Crystal  Case  Functional  Remark  Result
H-transfer step from adsorbed CH3NHC to the Ru(0001) surface, CH3NHC* → CH3NC* + H*  -  harmonic transition-state theory on optB88-vdW//rev-vdW-DF2  the same calculation in rev-vdW-DF2 missed its lab check on barriers  log10 of the forward rate constant in s⁻¹ (200 °C) 3.0; log10 of the forward rate constant in s⁻¹ (300 °C) 4.8; log10 of the forward rate constant in s⁻¹ (400 °C) 6.2; log10 of the backward rate constant in s⁻¹ (300 °C, per site at unit coverages) 4.2
reaction Ir(chd)* + O* → Ir(cyclo[CH2CHCHCHCHCH])* + OH* on Ir(211)  chd: 1,3-cyclohexadiene  harmonic transition-state theory on rev-vdW-DF2  this method missed its lab check on barriers  log10 of the forward rate constant in s⁻¹ (200 °C, per site at unit coverages) -0.9; log10 of the forward rate constant in s⁻¹ (300 °C, per site at unit coverages) 1.7; log10 of the forward rate constant in s⁻¹ (400 °C, per site at unit coverages) 3.5; log10 of the backward rate constant in s⁻¹ (300 °C, per site at unit coverages) -0.9
Cl-transfer step from adsorbed AlHCl2 to the Mo(110) surface, AlHCl2* → AlHCl* + Cl*  -  harmonic transition-state theory on optB88-vdW//rev-vdW-DF2  the same calculation in rev-vdW-DF2 missed its lab check on barriers; no saddle was found on the path  log10 of the forward rate constant in s⁻¹ (200 °C) 13.0; log10 of the forward rate constant in s⁻¹ (300 °C) 13.1; log10 of the forward rate constant in s⁻¹ (400 °C) 13.1; log10 of the backward rate constant in s⁻¹ (300 °C, per site at unit coverages) 7.0; log10 of the reaction probability per collision from the gas (300 °C) 0.0
I-transfer step from adsorbed CH3CH2I to the Rh(111) surface, CH3CH2I* → C2H5* + I*  -  harmonic transition-state theory on RPBE//rev-vdW-DF2  -  log10 of the forward rate constant in s⁻¹ (200 °C) 8.0; log10 of the forward rate constant in s⁻¹ (300 °C) 8.9; log10 of the forward rate constant in s⁻¹ (400 °C) 9.5; log10 of the backward rate constant in s⁻¹ (300 °C, per site at unit coverages) -0.2; log10 of the reaction probability per collision from the gas (300 °C) -4.9